{"compound": "K2RuOsP2", "space_group": "P-4m2, No. 115", "method": "r²SCAN+rVV10", "strain ε of the layer when freed from the bulk [%]": 0.0, "stacking period per layer in the parent crystal [Å]": 10.10, "shortest interlayer contact [Å]": 5.20}
{"compound": "ThOSe", "space_group": "P4/nmm, No. 129", "system": "fluorine on the oxygen site (F_O)", "method": "DFT-HSE06", "transition level ε(+/0) measured from the VBM [eV]": 1.60, "donor ionization energy (+/0) [eV]": 0.01}
{"compound": "chalcopyrite BeSiN2", "space_group": "I-42d, No. 122", "system": "self-trapped hole (STH)", "method": "DFT-r2SCAN", "energy gain of the trapped state over the delocalized state [eV]": 0.14, "trap level above the valence band edge [eV]": 1.08, "strain energy of the distorted lattice [eV]": 0.94}
{"compound": "monoclinic ZrO2", "space_group": "P21/c", "system": "Cl on O's site next to interstitial O", "method": "DFT-HSE06", "remark": "Cl_O–O_i(+3) has rearranged away from the named sites", "transition level ε(3+/+) measured from the VBM [eV]": 1.08, "transition level ε(3+/+) measured down from the CBM [eV]": 4.13}
{"compound": "Li2GeO3", "space_group": "Cmc21", "system": "Li vacancy", "method": "r²SCAN with HSE06 band edges", "remark": "further charges may be stable", "unpaired-electron count n_unp at a net charge of 0": 1, "unpaired-electron count n_unp at a net charge of -1": 0.00}
{"compound": "FeNb2VSe10", "space_group": "Pm, No. 6", "method": "r²SCAN+rVV10", "energy per unit area required to peel a layer from the bulk [meV/Å^2]": 24.5, "exfoliation energy per atom [meV/atom]": 64, "monolayer DOS at EF [per eV per atom]": 0.31, "work function difference ΔΦ between the two faces of the monolayer [eV]": 0.06, "single-layer thickness (outermost atoms, center to center) [Å]": 7.56}
{"compound": "La6P5", "space_group": "C2/m", "system": "(10-1) surface, ending in La over La4P5", "method": "r²SCAN+rVV10", "surface energy [J/m2]": 0.83}
{"compound": "C22H24N4NiO8", "space_group": "P-1, No. 2", "system": "neutral hydrogen vacancy (V_H), site 2i at 0.39 0.05 0.91, H-rich", "method": "r²SCAN+rVV10", "formation energy of the unrelaxed defect [eV]": 1.95, "total magnetic moment change ΔM [Bohr magnetons]": -1}
{"compound": "ordered Hf0.5Zr0.5O2", "space_group": "Pc, No. 7", "system": "aluminum-gallium pair (Al_Hf–Ga_Hf), an ordered alloy", "method": "DFT-HSE06", "remark": "some electrons of Al_Hf–Ga_Hf(-4) may be the host's own; Al_Hf–Ga_Hf(-4) may not be converged; shallow levels aren't counted", "minimum stable charge [e]": -4}
{"compound": "Ca2NiSn6(100)", "space_group": "Amm2, No. 38", "system": "Ca2Sn2-terminated, with NiSn4 beneath", "method": "DFT-r2SCAN", "vacuum work function [eV]": 3.20}
{"compound": "cubic In2O3", "system": "vacancy-hydrogen pair (V_In–H_i)", "method": "DFT-HSE06", "remark": "the host may rearrange around v_In–H_i(+1)", "transition level ε(+/2−) measured from the VBM [eV]": 1.67, "transition level ε(+/2−) measured down from the CBM [eV]": 0.93}
{"compound": "CuGaTeSe", "space_group": "Cc, No. 9", "system": "nitrogen on the selenium site (N_Se), in the growth that favours it most", "method": "r²SCAN+rVV10 with HSE06 band edges", "formation energy at the VBM for charge state 0 [eV]": 2.34, "formation energy at the VBM for charge state -1 [eV]": 2.38}